tetragonal intermetallic Er2Au2Sn (P4_2/mnm) by r2SCAN => bare Drude plasma energy 3.29 eV, minimum unscreened ħω_p over polarizations 2.81 eV, first (lowest) plasmon energy 14.18 eV, solar absorptivity of the opaque material 37 %, luminous transmittance of a 10 nm thick film 19 %, width of the hyperbolic region 0.00 eV
rhombohedral intermetallic LaRh2Sn (R-3m) by r2SCAN => bare Drude plasma energy 4.14 eV, minimum unscreened ħω_p over polarizations 3.39 eV, first (lowest) plasmon energy 11.15 eV, solar absorptivity of the opaque material 43 %, luminous transmittance of a 10 nm thick film 23 %, width of the hyperbolic region 0.00 eV
rhombohedral SrGaF6 (strontium gallium fluoride) (R-3m) by r2SCAN => bare Drude plasma energy 1.14 eV, minimum unscreened ħω_p over polarizations 0.32 eV, first (lowest) plasmon energy 1.93 eV, extent of the optically clear region above the plasmon energy 7.66 eV, solar absorptivity of the opaque material 81 %, luminous transmittance of a 10 nm thick film 99 %
NbIn (I4/mmm) by r2SCAN => bare Drude plasma energy 3.50 eV, minimum unscreened ħω_p over polarizations 2.84 eV, first (lowest) plasmon energy 14.41 eV, solar absorptivity of the opaque material 45 %, luminous transmittance of a 10 nm thick film 18 %, width of the hyperbolic region 0.00 eV
hexagonal La5Pb3I (lanthanum lead iodide) (P6_3/mcm) by r2SCAN => bare Drude plasma energy 1.46 eV, minimum unscreened ħω_p over polarizations 1.19 eV, first (lowest) plasmon energy 8.08 eV, solar absorptivity of the opaque material 53 %, luminous transmittance of a 10 nm thick film 27 %, width of the hyperbolic region 0.00 eV
Pt6Cu5Ge (Cmmm) by r2SCAN => bare Drude plasma energy 5.97 eV, minimum unscreened ħω_p over polarizations 5.37 eV, negative of the ratio of the real to the imaginary part of the permittivity at 633 nm 0.20, solar absorptivity of the opaque material 35 %, luminous transmittance of a 10 nm thick film 24 %, width of the hyperbolic region 0.00 eV
rhombohedral intermetallic RuPt2Sn4 (R-3m) by r2SCAN => bare Drude plasma energy 5.20 eV, minimum unscreened ħω_p over polarizations 3.73 eV, first (lowest) plasmon energy 15.05 eV, solar absorptivity of the opaque material 42 %, luminous transmittance of a 10 nm thick film 25 %, width of the hyperbolic region 0.00 eV
CaMg2Rh (Pnma) by r2SCAN => bare Drude plasma energy 3.79 eV, minimum unscreened ħω_p over polarizations 3.47 eV, first (lowest) plasmon energy 7.47 eV, negative of the ratio of the real to the imaginary part of the permittivity at 633 nm 0.49, solar absorptivity of the opaque material 35 %, luminous transmittance of a 10 nm thick film 33 %